Crystal; Symmetry; Method; Remark; Energy of mixing ΔE_mix (reference states: BaGa5 and BaAu5, both in space group P6/mmm) [meV/atom]
BaGa3Au2; #164; PET-OMAD-S (machine-learned potential); doubtful: the cell and its end members may not have kept one structure; -165.6